DFT results

compound & system & method & remark & RA_doped − RA_clean [fΩ m²] & RA product [fΩ m²] & average probability of electron reflection [%] & specific Landauer conductance (per unit area) [×10¹⁵ S/m²] \\
\hline
Ru substituting for Ti at the (113) twin boundary in C54 TiSi2 & 1.4 solute atoms per nm², with a the shortest axis and c the longest & LAK + Landauer transport & the same calculation in r2SCAN missed its lab check on pure metals' clean boundaries; may not be converged & 0.26 & 1.92 & 53.7 & 0.2798 \\
Ni-decorated (213̄1) twin boundary of hcp-Ru & substituting for Ru, 3.21 solute atoms per nm² & PBEsol + Landauer transport & the same calculation in r2SCAN missed its lab check on pure metals' clean boundaries; may not be converged & 0.038 & 0.805 & 54.8 & 0.6807 \\
Zn at the Σ9 (114)[1-10] symmetric tilt grain boundary in fcc Cu & substituting for Cu, 3.69 solute atoms per nm² & r²SCAN + Landauer transport & this method missed its lab check on pure metals' clean boundaries; a lower structure may exist; may not be converged & 0.014 & 0.132 & 13.0 & 0.9855 \\
Ni at the Σ9 (221)[11̄0] symmetric tilt grain boundary in fcc Rh & substituting for Rh, 1.15 solute atoms per nm² & r²SCAN + Landauer transport & this method missed its lab check on pure metals' clean boundaries; what a magnetic solute adds depends strongly on the functional; the functionals differ on the solute's moment; may not be converged & 0.028 & 0.432 & 49.4 & 1.142 \\